First-principles data

| Compound | Symmetry | Case | Functional | Remark | Result | lab value |
|---|---|---|---|---|---|---|
| CdI2-type SiS2 | P-3m1 | sheet, 2 layers | rVV10 | - | electron affinity 5.3 eV | - |
| GaMnNi3 | - | (110)-oriented film, approximately 8 Å thick, indexed in the ordered unit cell, with Pd on the outermost Ni sites | hybrid DFT (HSE06) | - | calculated band gap 0.0 eV | - |
| Zr2Si | I4/mmm | (100) surface, 3.9 Å film | DFT (LDA) | doubtful: it includes the strain energy of another functional's geometry | surface energy 2.1 J/m² | - |
| Fe3N2 | Pnma | - | DFT (r2SCAN) | - | density of states within about 0.4 eV of the Fermi level 0.551 states/eV per atom; spin polarisation near the Fermi level -19.67 %; largest spin moment on one atom 3.065 μB | - |
| In4Mg5Pd4 | No. 2 | Mg_In^× defect, 26-atom supercell | DFT (r2SCAN) | doubtful | density of states within about 0.4 eV of the Fermi level 0.254 states/eV per atom | - |
| KHg4Bi2As | P4/mmm | - | DFT-PBEsol | doubtful: the cell and its end members may not have kept one structure | energy of mixing from KHg4Bi3 and KHg4As3 in the P4/mmm structure 35.55 meV/atom | - |
| ordered Ti2Ge0.5Si0.5 | No. 124 | - | r²SCAN+SOC | doubtful: it includes the strain energy of another functional's geometry | energy of formation -0.7 eV per atom | - |
| LaZnNiGe2 | I-4m2 | Au substituting for Zn, 1 in 5 | BEEF-vdW | doubtful: it includes the strain energy of another functional's geometry | substitution energy 0.2 eV | - |
| ordered Pb2CdS1.5Se1.5 | No. 12 | - | HISS+SOC | - | calculated band gap 0.9 eV | - |
| wadsleyite (Mg2SiO4) | Imma | - | hybrid DFT (HSE06) | - | calculated widest gap near the Fermi level 6.654 eV; calculated gap between filled and empty levels 6.654 eV | Mg2SiO4 (forsterite, Pnma): band gap = 7.8 eV |
| Ga4In3P7 | No. 160 | Ga_P^× defect (site 7 of 7), 42-atom simulation cell, with respect to the elemental phases | DFT-PBEsol | doubtful | defect formation energy 2.1 eV | - |
| TiW4 | I4/m | (110) surface, 10.0 Å film | mBEEF | doubtful: it includes the strain energy of another functional's geometry | surface energy 3.9 J/m² | - |
| Ba2BiNbO6 | C2/m | - | DFT-PBEsol | - | lowest optical phonon at the zone centre (negative if imaginary) 61.30 cm⁻¹ | - |
| Mo5V2 | No. 12 | (001) surface plane, 13.6-Å-thick slab | DFT-PBEsol | - | surface energy 3.6 J/m² | - |
| Pb4SnTe5 | No. 71 | V_Pb^× defect (site 1 of 2), 30-atom supercell | hybrid DFT (HSE06) | - | calculated widest gap near the Fermi level 0.876 eV; calculated gap between filled and empty levels 0.000 eV | Pb0.8Sn0.2Te (alloy, Fm-3m): band gap = 0.21 eV (300 K, p-type, near-surface region, from extrapolation of capacitance curve, electrolyte capacitance-voltage) |
| Hf3Zr2CN4 | I4mm | - | DFT (r2SCAN) | - | lowest optical phonon at the zone centre (negative if imaginary) 95.56 cm⁻¹ | - |